Simulation summary

| Formula | Space group | Case | Functional | Remark | me* [m_e] | measured |
|---|---|---|---|---|---|---|
| monoclinic YAl4N5 | C2/m | - | DFT-r2SCAN | - | 0.56 | - |
| orthorhombic ordered GaP0.4As0.6 | Imm2 | - | DFT (LDA) | - | 0.05 | - |
| tetragonal ordered Cd0.5Zn0.5Te | P-4m2 | -2% biaxial strain parallel to (001) | PW91 | - | 0.07 | - |
| Mg5ZnO6 | P31m | +2% biaxial strain in the (10-10) plane | DFT-PBEsol | - | 0.32 | - |
| ordered InSe0.5S0.5 | - | atomically thin sheet | PBE+D4 | - | 0.22 | - |
| chalcopyrite MgSiP2 | I-42d | -0.8% uniaxial strain along [001] | DFT-PBE | - | 0.36 | - |
| monoclinic GeSSe | Pc | - | DFT-PBE | - | 0.65 | - |
| CaBaZr2O6 | P4mm | - | DFT-PBE | doubtful | 0.64 | - |
| Al2Ga6Te3Se3S2 | Pm | at 3 GPa | GLLB-SC | - | 0.53 | - |
| monoclinic MnBiS2Cl | C2/m | +1% biaxial strain parallel to (001) | DFT-PBEsol | doubtful: the gap is so narrow that the bands may be inverted | 0.65 | - |
| geikielite (MgTiO3) | - | - | DFT-PBE | doubtful | 3.71 | - |
| monoclinic In2ScAlN4 | Cm | - | RPBE | - | 0.18 | - |
| TaSb2BiO10 | Amm2 | - | DFT-PBE | - | 0.49 | - |
| rhombohedral ordered Sc0.5In0.5N | R-3m | - | DFT-PBE | - | 0.41 | - |
| orthorhombic SnWO5 | Pmc21 | under uniaxial strain of +1% in the [001] direction | r2SCAN+SOC | - | 1.24 | - |
| K2S2O4ClF | Pm | -1% uniaxial strain along [100] | DFT-PBEsol | doubtful | 0.46 | - |
| cubic Mg2HfTiO6 | Fm-3m | - | DFT (LDA) | - | 0.28 | - |
| gamma-CuI | F-43m | - | PBEsol+D3 | - | 0.16 | electron mass = 0.33 m_e (from emission band temperature shift, exciton-electron collision emission) |
| K2TaVO6 | P4/mmm | - | DFT-r2SCAN | doubtful: the gap is so narrow that the bands may be inverted | 0.37 | - |
| orthorhombic AlBN2 | Pmm2 | - | r2SCAN+rVV10 | - | 0.47 | - |
| hexagonal MgY2Te4 | P-6m2 | +2% biaxial strain parallel to (0001) | DFT-PBE | - | 1.10 | - |
| wurtzite-derived MgGeN2 | - | uniaxial [010] strain of +3%, laterally clamped | DFT-PBEsol | - | 0.23 | - |
| monoclinic LiPSe2 | Cc | - | DFT (LDA) | doubtful | 0.38 | - |
| NaCrO2 | C2/m | - | DFT-PBEsol | - | 1.59 | - |
| zircon-type ScPO4 | I41/amd | +0.5% biaxial strain parallel to (001) | DFT-PBEsol | doubtful | 4.01 | - |
| cubic Ca3ZnSe4 | Pm-3m | - | mBJ | - | 0.11 | - |
| rhombohedral BiAlO3 | R-3c | - | DFT-r2SCAN | - | 0.44 | - |
| monoclinic K2SnGeCl6 | Pm | under biaxial strain of +1.5% in the (100) plane, other dimensions fixed | DFT (LDA) | - | 0.80 | - |
| rhombohedral Mg2ScAl3O8 | R-3m | - | DFT-PBEsol | - | 0.44 | - |
| LaScO3 | P3m1 | - | DFT-PBE | - | 1.04 | - |
| trigonal Sc2InGaN4 | P3m1 | - | DFT-PBEsol | - | 0.20 | - |
| hexagonal Al2NP | P-6m2 | - | DFT (LDA) | - | 0.13 | - |